## (111) face of bare copper, ordered monolayer of the phosphonic acid C12H27O3P (R-PO(OH)2 → RPO3* + H2, R = dodecyl), 2-molecule cell, 5.21 molecules/nm²
optB88-vdW on rev-vdW-DF2 geometries results
remark: not checked against measurements; includes a rearrangement of the surface; without spin, though the layer may be magnetic
monolayer formation energy per molecule from the uncoated substrate and the vapor (negative values favorable): -1.80 eV